Calculated properties

crystal, symmetry, lab value, functional, result
KSrInAs2, C2/m, -, HSE, calculated lowest direct bandgap 0.80 eV; calculated electronic band gap Eg with SOC included 0.76 eV
Sr3Cr2O6, I4/mmm, -, HSE, calculated lowest direct bandgap 1.29 eV
Mg₂FeTaO₆, "P2₁/m, #11", -, HSE, calculated lowest direct bandgap 3.75 eV; calculated electronic band gap Eg with SOC included 3.67 eV
Na₅B₂P₃O₁₃, "P2₁, #4", -, HSE, calculated lowest direct bandgap 7.17 eV; calculated electronic band gap Eg with SOC included 7.14 eV
NaSb, "P2₁/c, #14", "band gap 0.8 eV (monoclinic, approximate), band gap 0.82 eV", HSE, calculated lowest direct bandgap 1.11 eV; calculated electronic band gap Eg with SOC included 0.89 eV; calculated smallest direct gap including spin–orbit coupling (SOC) 1.08 eV
C₁₃H₁₂Cl₂N₄OS, "P1̄, #2", -, HSE, calculated lowest direct bandgap 3.91 eV; calculated electronic band gap Eg with SOC included 3.88 eV
NaCu₂RuCl₈, "P1̄, #2", -, HSE, calculated lowest direct bandgap 0.79 eV
NaEuSiO₄, "Pnma, #62", -, r²SCAN, calculated lowest direct bandgap 0.48 eV